DFT results

| compound | space group | case | theory | result |
|---|---|---|---|---|
| TiHf$_{3}$N$_{4}$ | R-3m | - | DFT (r2SCAN) | shear modulus 175 GPa; E 433 GPa |
| Cu4Au5Al | P4/m | - | r2SCAN, from the Fermi surface | average Drude plasma frequency 7.73 eV |
| Ge3N4 | Pmn21 | (010) surface | DFT (r2SCAN) | surface energy σ 1.0 J/m2 |
| Zn$_{8}$TeSe$_{7}$ | F-43m | - | DFT (r2SCAN) | bulk modulus 63 GPa |
| Al$_{2}$CaSiS$_{6}$ | P4/ncc | - | hybrid DFT (HSE06) | calculated energy band gap 4.3 eV |
| Ga$_{6}$AgY | P4/mmm | - | DFT (r2SCAN) | magnetic moment per atom 0.0 μ_B/atom |
| AlOF | Pmn2$_{1}$ | (010) face | DFT (r2SCAN) | surface energy σ 0.5 J/m2 |
| ZnMg$_{2}$S$_{3}$ | Imm2 | - | DFT (r2SCAN) | magnetic moment per atom 0.0 μ_B/atom |
| Cr$_{11}$Au$_{3}$O$_{18}$ | P-1 | - | r2SCAN+U | atomic volume 11 Å³ per atom |
| Rh$_{4}$La$_{3}$CaO$_{14}$ | R-3m | - | DFT (r2SCAN) | enthalpy of formation -2.1 eV atom⁻¹ |
| Se$_{8}$S | P1 | temperature: 600, bands: hse06, carriers: holes, doping: 19 | r2SCAN's bands fitted to HSE06's (with spin-orbit coupling) | electronic band gap used (HSE06 hybrid functional, spin-orbit effects included) 2.00 eV |
| Cd$_{8}$Ag$_{4}$La | I4/mcm | - | DFT-PBEsol | density 8.79 g/cm³; energy relative to competing phases 59 meV/atom; DOS at E$_{F}$ 0.50 per eV per atom |
| Ti$_{2}$PbBaO$_{6}$ | P4mm | - | r2SCANh | magnetic moment per atom 0.0 μ_B/atom |
| InZnNS | P3m1 | - | hybrid DFT (HSE06) | calculated lowest direct bandgap 1.03 eV |
| CaZr(AsO4)2 | I-4m2 | - | DFT (r2SCAN) | bulk modulus 148 GPa |
| InGe$_{3}$Te | R-3m | - | r2SCAN+rVV10 | shear modulus 26 GPa; E 63 GPa |
| BSO$_{4}$F | R3 | - | G0W0 from r2SCAN | calculated spin-orbit-corrected G0W0 minimum direct gap 11.40 eV; calculated energy difference between the lowest direct and fundamental quasiparticle gaps (G₀W₀ including spin–orbit coupling) 0.09 eV |
| MoSeS | P-6m2 | - | r2SCAN+D4 | shear modulus 36 GPa; E 87 GPa |
| Al$_{2}$KGeAs | P6$_{3}$mc | (10-12) face | r2SCAN+rVV10 | surface energy σ 0.6 J/m2 |
| MoFePb$_{2}$O$_{6}$ | C2/m | - | r2SCAN+U | enthalpy of formation -1.6 eV atom⁻¹ |
| Cu$_{21}$OTe$_{16}$ | Pm | - | DFT (r2SCAN) | atomic volume 21 Å³ per atom |
| SrCaAlVO6 | F-43m | - | DFT (r2SCAN) | enthalpy of formation -3.1 eV atom⁻¹ |
| Be$_{2}$Cu | I4/mmm | (001) face | DFT (r2SCAN) | E$_{vac}$ − E$_{F}$ 3.6 eV |
| InTlRh$_{2}$Nb$_{2}$Li$_{2}$ | P-4m2 | - | r2SCAN+rVV10 | enthalpy of formation -0.3 eV atom⁻¹ |